DFT results

rhombohedral Ag2CuAl2 (R3m), (11-20) surface, 4.3-Å-thick slab by r2SCAN -> average nearest-neighbor distance 2.574 Å, geometric slab thickness excluding atomic radii 2.882 Å, shortest interatomic distance 2.362 Å
trigonal Pd2TeSe6 (P-31m), (0001) surface, 14.5-Å-thick slab by PBEsol -> average nearest-neighbor distance 2.568 Å, geometric slab thickness excluding atomic radii 12.33 Å, shortest interatomic distance 2.522 Å